crystal & space group & method & mean atomic volume [A^3/atom] \\
\hline
LaAuGa2 & R-3m & PET-OMAD-S (machine-learned potential) & 21.3 \\
NiIrNa$_{2}$ & R3m & r2SCAN+rVV10 & 18.4 \\
SnGe2Te6 & C2/c & DFT-PBEsol & 33.6 \\
Cd4LaY & F-43m & DFT-r2SCAN & 25.0 \\